With r2SCAN, we obtain for N$_\text{i}$–H$_\text{i}$ in silicon (in the q = 0 charge state) (remark: such values missed their lab check; one k-point can split like atoms by about 0.3 eV; the frozen core may make Si's shifts 10 to 20% too large) an initial-state Si 2p BE shift vs. the perfect crystal (avg. of 2 atoms, 1.9 Å from defect center) of -0.05 eV, an initial-state Si 2p core-level binding energy shift relative to the pristine crystal for an atom 2.6 Å from the defect center of -0.17 eV, an initial-state Si 2p core-level binding energy shift relative to the pristine crystal for an atom 2.7 Å from the defect center of -0.18 eV, an initial-state Si 2p BE shift vs. the perfect crystal (avg. of 2 atoms, 3.0 Å from defect center) of 0.12 eV, an initial-state Si 2p core-level binding energy shift relative to the pristine crystal for an atom 3.2 Å from the defect center of -0.21 eV and an initial-state Si 2p core-level binding energy shift relative to the pristine crystal for an atom 3.3 Å from the defect center of -0.21 eV.
Calculations on V$_\text{C}$–B$_\text{Si}$ in 4H-silicon carbide (P6$_3$mc, #186) (polytype 4H, defect charge -1, positions: C (4-fold Si coordination, 1.88-1.90 Å) and Si (4-fold C coordination, 1.88-1.89 Å)) with r2SCAN (remark: such values missed their lab check; the frozen core may make Si's shifts 10 to 20% too large) yield an initial-state Si 2p core-level binding energy shift relative to the pristine crystal for an atom 4.0 Å from the defect center of -0.46 eV and an initial-state Si 2p core-level binding energy shift relative to the pristine crystal for an atom 5.5 Å from the defect center of -0.47 eV.
Calculations on the point defect B$_\text{Si}$ in alpha-quartz silica (in the q = -1 charge state) with r2SCAN (remark: such values missed their lab check; the frozen core may make Si's shifts 10 to 20% too large) yield an initial-state Si 2p BE shift vs. the perfect crystal (avg. of 4 atoms, 2.9 Å from defect center) of -1.17 eV.